Simulation summary

We ran r2SCAN meta-GGA on HfTaRu2 (space group P4/mmm) and found that its Hf 5d partial density of states at the Fermi level per eV per Hf atom is 0.31, its Ta 5d partial density of states at the Fermi level per eV per Ta atom is 0.82 and its Ru 4d partial density of states at the Fermi level per eV per Ru atom is 0.67.

When Zr2NbSn (space group P4/mmm, no. 123) is calculated with r2SCAN meta-GGA, the Zr 4d partial density of states at the Fermi level per eV per Zr atom is 0.68, the Nb 4d partial density of states at the Fermi level per eV per Nb atom is 1.13, the Sn 5s partial density of states at the Fermi level per eV per Sn atom is 0.010 and the Sn 5p partial density of states at the Fermi level per eV per Sn atom is 0.13.

When Hf2CuGa2 (space group C2/m) is calculated with r2SCAN meta-GGA, the Hf 5d partial density of states at the Fermi level per eV per Hf atom is 0.59, the Cu 3d partial density of states at the Fermi level per eV per Cu atom is 0.099, the Ga 4s partial density of states at the Fermi level per eV per Ga atom is 0.011 and the Ga 4p partial density of states at the Fermi level per eV per Ga atom is 0.15.

When Y8NTe3S3 (space group R-3m, no. 166) is calculated with r2SCAN+rVV10, the Y 4d partial density of states at the Fermi level per eV per Y atom is 0.55, the N 2p partial density of states at the Fermi level per eV per N atom is 0.022, the Te 5s partial density of states at the Fermi level per eV per Te atom is 0.004, the Te 5p partial density of states at the Fermi level per eV per Te atom is 0.046 and the S 3p partial density of states at the Fermi level per eV per S atom is 0.047.

When HfAuZn (space group P-6m2, no. 187) is calculated with r2SCAN meta-GGA, the Hf 5d partial density of states at the Fermi level per eV per Hf atom is 1.19, the Au 5d partial density of states at the Fermi level per eV per Au atom is 0.10 and the Zn 3d partial density of states at the Fermi level per eV per Zn atom is 0.014.

We ran r2SCAN meta-GGA on CaMg6In2 (space group P4/mmm, no. 123) and found that its Ca 3d partial density of states at the Fermi level per eV per Ca atom is 0.45, its In 5s partial density of states at the Fermi level per eV per In atom is 0.054 and its In 5p partial density of states at the Fermi level per eV per In atom is 0.81.

When V2PdPt5 (space group Pbam, no. 55) is calculated with r2SCAN meta-GGA, the V 3d partial density of states at the Fermi level per eV per V atom is 1.51, the Pd 4d partial density of states at the Fermi level per eV per Pd atom is 0.61 and the Pt 5d partial density of states at the Fermi level per eV per Pt atom is 0.67.

When La3Hf2N6 (space group I4/mmm) is calculated with r2SCAN meta-GGA, the La 5d partial density of states at the Fermi level per eV per La atom is 0.063, the La 4f partial density of states at the Fermi level per eV per La atom is 0.034, the Hf 5d partial density of states at the Fermi level per eV per Hf atom is 0.054 and the N 2p partial density of states at the Fermi level per eV per N atom is 0.36.

We ran r2SCAN meta-GGA on FeNiPt6 (space group P4/mmm, no. 123) and found that its Fe 3d partial density of states at the Fermi level per eV per Fe atom is 0.37, its Ni 3d partial density of states at the Fermi level per eV per Ni atom is 1.44 and its Pt 5d partial density of states at the Fermi level per eV per Pt atom is 0.81.

We ran r2SCAN meta-GGA on La2AuIn8 (space group P4/mmm, no. 123) and found that its La 5d partial density of states at the Fermi level per eV per La atom is 0.52, its La 4f partial density of states at the Fermi level per eV per La atom is 0.16, its Au 5d partial density of states at the Fermi level per eV per Au atom is 0.10, its In 5s partial density of states at the Fermi level per eV per In atom is 0.095 and its In 5p partial density of states at the Fermi level per eV per In atom is 0.29.

When Sc3Hf3FeTe2 (space group Amm2, no. 38) is calculated with r2SCAN meta-GGA, the Sc 3d partial density of states at the Fermi level per eV per Sc atom is 0.86, the Hf 5d partial density of states at the Fermi level per eV per Hf atom is 0.81, the Fe 3d partial density of states at the Fermi level per eV per Fe atom is 0.71, the Te 5s partial density of states at the Fermi level per eV per Te atom is 0.004 and the Te 5p partial density of states at the Fermi level per eV per Te atom is 0.054.

We ran r2SCAN meta-GGA on LaGaGe2 (space group P-3m1, no. 164) and found that its La 5d partial density of states at the Fermi level per eV per La atom is 0.48, its La 4f partial density of states at the Fermi level per eV per La atom is 0.17, its Ga 4s partial density of states at the Fermi level per eV per Ga atom is 0.28, its Ga 4p partial density of states at the Fermi level per eV per Ga atom is 0.30, its Ge 4s partial density of states at the Fermi level per eV per Ge atom is 0.091 and its Ge 4p partial density of states at the Fermi level per eV per Ge atom is 0.30.